DFT results

[HSE06] BaPoO3 [P4/mbm]: E_form = -1.75 eV atom⁻¹
[PBE] HfTiRe2 [Fm-3m]: E_form = -0.29 eV atom⁻¹
[r2SCAN] lutetium orthoborate [#194]: E_form = -3.17 eV atom⁻¹
[r2SCAN] silver orthothiophosphate [#121]: E_form = -0.25 eV atom⁻¹
[r²SCAN+rVV10] NaBa(N₃)₂F [#140]: E_form = -0.81 eV atom⁻¹
[r2SCAN] rubidium germanium triiodide [#161]: E_form = -0.88 eV atom⁻¹
[r2SCAN] In₂Te₂Se [#9]: E_form = -0.53 eV atom⁻¹
[r²SCAN+rVV10] dihydrogen monoxide [#102]: E_form = -1.06 eV atom⁻¹ [measured: H2O (ice I (hexagonal), P63/mmc): formation enthalpy = -292.72 kJ/mol (273 K)]
[r2SCAN] DyTl4 [Cmmm]: E_form = -0.19 eV atom⁻¹
[HSE06] Rb₂NaInO₃ [#67]: E_form = -1.37 eV atom⁻¹
[HSE06+D3] CsAgSe [#194]: E_form = -0.81 eV atom⁻¹
[PBE] Al₄SiTe₄ [#82]: E_form = -0.34 eV atom⁻¹
[r2SCAN] Na₂Li₂CaP₂ [#166]: E_form = -0.82 eV atom⁻¹
[rev-vdW-DF2] caesium hexachlorogermanate [#225]: E_form = -1.60 eV atom⁻¹ [measured: formation enthalpy = -1451 kJ/mol, or -1.671 eV/atom (single crystal, 298 K)]
[r²SCAN+rVV10] Y₃Ge₂S₃ [#139]: E_form = -1.82 eV atom⁻¹
[PBEsol] BaPdBi [#198]: E_form = -0.69 eV atom⁻¹